Computed values

Q: What does DD-r2SCAN give for Sr on Hf's site next to interstitial H in monoclinic HfO2 (P21/c) (net spin 1 μB at charge +2 and 0 μB at charge +1, in a metastable form at charge +1) (remark: the host also self-traps holes; such values missed their lab check)?
A: The E_abs for hole photoemission to the valence band from q = +2 (vertical) is 2.29 eV.